With HSE06@PBE, we obtain for ZrSnSSe3 in P3m1 (-1.2% biaxial strain in the (0001) plane) a calculated VBM–CBM gap of 1.24 eV. Calculations on CdS in P63mc with MS2 yield a calculated VBM–CBM gap of 1.48 eV. Experiment gives CdS (phase not stated) a band gap of 2.42 eV (direct, bulk).